* ordered Cd0.2Zn0.8O (I-4m2): r2SCAN dω_max/dP 5.0 cm-1/GPa, mode Grüneisen parameter γ of the highest optical phonon 1.30, lowest Grüneisen parameter among modes from 50 cm-1 upward -3.4, elastic bulk modulus 140 GPa
* Al2IrO6 (P42/mnm): r2SCAN dω_max/dP 5.0 cm-1/GPa, mode Grüneisen parameter γ of the highest optical phonon 1.49, lowest Grüneisen parameter among modes from 50 cm-1 upward -3.5, elastic bulk modulus 244 GPa
* SnBrCl (Pnma): r2SCAN+rVV10 dω_max/dP -2.9 cm-1/GPa, mode Grüneisen parameter γ of the highest optical phonon -0.22, lowest Grüneisen parameter among modes from 50 cm-1 upward -0.63, elastic bulk modulus 17 GPa
* YCo2Si2 (I4/mmm): r2SCAN dω_max/dP 5.8 cm-1/GPa, mode Grüneisen parameter γ of the highest optical phonon 2.21, lowest Grüneisen parameter among modes from 50 cm-1 upward 1.13, elastic bulk modulus 156 GPa